Computed values

| formula | case | method | Si-N distance (bond to the leaving group) [Å] | Si-O distance (new bond) [Å] | angle between the new bond and the bond to the leaving group [degrees] |
|---|---|---|---|---|---|
| intermediate 1 for Si-N scission in Si(NH₂)₃-NH₂ (Si3N4 cluster model) by aqueous OH⁻ | 4 further explicit waters, etchant at 1 mol/L, associative path; at this point: adduct | B3LYP-D4/C-PCM | 1.879 | 1.836 | 176 |